DFT results

Formula & Symmetry & Functional & Remark & Computed energy band gap [eV] \\
\hline
Na2FeCl4 & Pbam & r2SCAN+U & - & 3.5 \\
monoclinic F7GeYb & #4 & DFT-HSE06 & - & 6.3 \\
monoclinic Ag5Te6 & #12 & r2SCAN+rVV10 & - & 0.0 \\
monoclinic Eu2O5U & #15 & DFT-HSE06 & - & 0.2 \\
C4H17MnN3O10S & P-1 & r2SCAN+U+rVV10 & - & 2.2 \\
orthorhombic AgCsF2 & #63 & DFT-HSE06 & - & 3.2 \\
HgCdBr4 & P-4m2 & DFT-HSE06 & - & 2.9 \\
trigonal Ca10O24P6Te & #147 & DFT-HSE06 & - & 4.6 \\
Na2HoErS4 & P2/m & DFT-HSE06 & 4f levels left out & 3.2 \\
NaAuI6 & P-1 & DFT-HSE06 & - & 1.6 \\
buergerite tourmaline Al6B3FFe3NaO30Si6 & - & DFT-HSE06 & - & 3.9 \\
Zr3Rh2Cu & P4/mmm & DFT-r2SCAN & - & 0.0 \\